1. H/Ir(111) with 15.7 H atoms nm⁻² adsorbed on the originally clean surface, 0.76 nm² cell: rev-vdW-DF2//r2SCAN+rVV10 (remark: r2SCAN+rVV10 missed its lab check on level shifts) work function Φ 5.56 eV, Δφ vs. the unmodified surface -0.20 eV
2. HfZrO4 in Pc, monoclinic, complex formed by a Sr substitutional on Hf and a Sr substitutional on Hf (SrHf–SrHf), polar orthorhombic phase, Hf and Zr in alternate (001) planes, charge -1, spin 1/2, about C1 symmetry, nucleus: Zr with 7 O at 2.02 to 2.29 Å, 3.99 Å from the atom with the most spin: HSE (remark: this charge is never the stable one) f-electron spin density integrated over the atomic PAW sphere 0.001 electrons
3. amorphous In-Ga-Zn-O (In:Ga:Zn = 1:1:2), O atom (neighbours Zn at 1.87 Å (which has 3 O), Zn at 1.96 Å (4 O), Zn at 1.97 Å (5 O), In at 2.26 Å (5 O); 2.96 Å from the defect) at an O vacancy (charge +2; the missing O was bonded to 1 Ga and 2 Zn; nearest metals Zn at 2.4 Å, Zn at 2.5 Å, Ga at 3.0 Å, Zn at 3.1 Å and Ga at 3.3 Å): HSE06 on r2SCAN geometries (remark: such values missed their lab check; a learned potential made the glass) ¹⁷O quadrupolar coupling constant C_Q 2.38 MHz, electric-field-gradient (EFG) asymmetry η 0.61
4. HfSiO4/Si(001) stack, O atom (bonded to 2 Si at 1.67 to 1.68 Å with an angle of 139°; 1.7 Å from the defect's centre; at the interface) at a Si dangling bond (backed by two Si and one O) (charge 0; spin moment 1 μB; 0.7 Å into the Si from the interface) in a stack: r2SCAN ΔSCF on HSE06 geometries (remark: atoms' shifts narrowly missed their lab check; one small model of the interface; the mean of any spin-split line) O 1s binding energy shift relative to the average inside the defect-free amorphous HfSiO4 -0.11 eV